DFT results

When a (100)-oriented RuB2-type OsB₂ surface (d_slab = 4.3 Å) is calculated with MS2 (remark: doubtful: it includes the strain energy of another functional's geometry), the surface energy is 3.12 J m-2.

We ran DFT (PBE) on a (110)-oriented B2 TiRu surface (space group Pm-3m, no. 221) (d_slab = 6.5 Å) and found that its electronic density of states near the Fermi level (within about 0.2 eV) is 0.756 states/eV per atom.

When a Be_Ga center (site 2 of 2) in ordered In₀.₄Ga₀.₆Sb (space group C2, no. 5) (1 out of 9) is calculated with r2SCAN meta-GGA, the cell parameter a is 13.96 Å, the b is 6.259 Å, the unit-cell edge length c is 9.883 Å, the mean distance between the dopant and its 4 nearest neighbours is 2.479 Å and the volumetric strain based on volume per atom is -1.873 %.

When a Cu_Li center in LiAg₂ (space group P-3m1, no. 164) (1 out of 9) is calculated with DFT (PBE), the electronic density of states near the Fermi level (within about 0.4 eV) is 0.280 states/eV per atom.

We ran rev-vdW-DF2 on a 2D form of Ta₂PdSe₆ (space group C2/m, no. 12) (1 monolayer) and found that its electronic density of states near the Fermi level (within about 0.2 eV) is 0.148 states/eV per atom.

When a C_N center (site 4 of 4) in YSc₅N₆ (space group P2/m, no. 10) (1 out of 12) is calculated with r2SCAN meta-GGA, the cell parameter a is 5.627 Å, the b is 3.249 Å, the unit-cell edge length c is 7.963 Å, the mean distance between the dopant and its 6 nearest neighbours is 2.303 Å and the volumetric strain based on volume per atom is 1.000 %.

When ordered Zr₀.₅Ti₀.₅Si₂ (space group Amm2, no. 38) is calculated with r2SCAN meta-GGA, the electronic density of states near the Fermi level (within about 0.4 eV) is 0.252 states/eV per atom.

We ran DFT-LDA on C substituting for N (site 2 of 4) in SiGe3N4O2 (space group P1) (1 in 12) (remark: doubtful: it includes the strain energy of another functional's geometry) and found that its substitutional energy is 3.97 eV.

When a (110)-oriented KNaSe surface (space group F-43m, no. 216) (d_slab = 5.2 Å) is calculated with DFT (PBEsol), the surface energy is 0.21 J m-2.

When a (11-20)-oriented SrBiSbO₆ surface (space group P312, no. 149) (d_slab = 10.9 Å) is calculated with PET-OMat-S (machine-learned potential), the surface energy is 1.02 J m-2.

When Sc₂Ge₂Se₅ (space group P-3m1, no. 164) is calculated with PET-MAD-S 1.6 (machine-learned potential) (remark: doubtful: it includes the strain energy of another functional's geometry), the ΔEf is -1.10 eV atom⁻¹.

When FeCoB₂ (space group Pmn2₁, no. 31) is calculated with DFT (PBE), the V/N is 7.8 Å^3/atom.